DFT results

r²SCAN predicts that Ta<sub>7</sub>Pd (Pm-3) has a theoretical energy band gap of 0.00 eV.

DFT-LDA gives CuNCO (Cm) (+3.6% uniaxial strain along [010], other dimensions held) a theoretical energy band gap of 2.28 eV.

r2SCAN+D3(BJ) predicts that BaSr<sub>2</sub>Ca<sub>3</sub> (P4/mmm) (+1% biaxial strain parallel to (100)) has a theoretical energy band gap of 0.00 eV.

HSE predicts that La2ScInO6 (P21/c) (at 3 GPa) has a theoretical energy band gap of 5.39 eV.